Formula; Symmetry; Case; Method; Remark; Result
Ir3RhAl4(100) surface; I4/mmm, #139; 8.4 Å thick film; HSE12; -; density of states N(E) averaged over approximately EF ± 0.2 eV 0.325 states/eV per atom
SrAuP; P-6m2, #187; -; r²SCAN; -; "density of states N(E) averaged over approximately EF ± 0.2 eV 0.232 states/eV per atom; average vF 3.971 10⁵ m/s"
ZrTi4Ir(100) surface; C2/m, #12; 4.0 Å thick film; rev-vdW-DF2; -; density of states N(E) averaged over approximately EF ± 0.2 eV 1.524 states/eV per atom
Rb2NbCl6(111) surface; Fm-3m, #225; 17.2 Å thick film; r²SCAN+SOC; -; density of states N(E) averaged over approximately EF ± 0.2 eV 1.161 states/eV per atom
BaIrAs2; Cmcm, #63; -; r²SCAN+D3(BJ); -; density of states N(E) averaged over approximately EF ± 0.2 eV 0.371 states/eV per atom
TiCoNiZn(110) surface; F-43m, #216; 6.1 Å thick film; GGA-PBEsol; -; density of states N(E) averaged over approximately EF ± 0.2 eV 0.842 states/eV per atom
TiNb5(100) surface; Cmmm, #65; 6.9 Å thick film; HSEsol; -; density of states N(E) averaged over approximately EF ± 0.2 eV 1.016 states/eV per atom
CeTeCl; -; (001) film, film thickness ~8 Å; TASK; -; "density of states N(E) averaged over approximately EF ± 0.2 eV 1.778 states/eV per atom; spin polarization P close to the Fermi level 100 %; maximum site-projected spin moment 1.039 μ_B"
ZrTiFe2; P4/mmm; -; r²SCAN; -; "density of states N(E) averaged over approximately EF ± 0.2 eV 0.217 states/eV per atom; average vF 4.048 10⁵ m/s"
NiCuAl3; R3m, #160; -; mBEEF; -; density of states N(E) averaged over approximately EF ± 0.2 eV 0.367 states/eV per atom
FeCu8; I4/mmm; (001) surface, 7.1 Å film; vdW-DF2; not the ground state; "density of states N(E) averaged over approximately EF ± 0.2 eV 0.605 states/eV per atom; spin polarization P close to the Fermi level -40.11 %; maximum site-projected spin moment 2.877 μ_B"
La2Ni2GeSi(11-20) surface; P-6m2, #187; 4.1 Å thick film; BEEF-vdW; -; density of states N(E) averaged over approximately EF ± 0.2 eV 1.230 states/eV per atom
Ti2GaGe3(110) surface; Amm2, #38; 7.7 Å thick film; HSE06; -; density of states N(E) averaged over approximately EF ± 0.2 eV 0.355 states/eV per atom
Ca2Mg2Cu; -; (11-20) film, ≈8-Å-thick layer with the outermost Ca substituted by Ba, indices in the ordered crystal's lattice basis; MS-PBEl; doubtful; density of states N(E) averaged over approximately EF ± 0.2 eV 0.790 states/eV per atom
CaIn2(11-20) surface; P63/mmc, #194; 7.3 Å thick film; vdW-DF; doubtful: the cells may differ in a second way, such as a distortion that only some of them made, so their differences needn't come from the stated change; density of states N(E) averaged over approximately EF ± 0.2 eV 0.561 states/eV per atom
Ru3Pt2Ni; P3m1; (11-20) surface, 6.8 Å film; GGA-PBEsol; -; density of states N(E) averaged over approximately EF ± 0.2 eV 1.503 states/eV per atom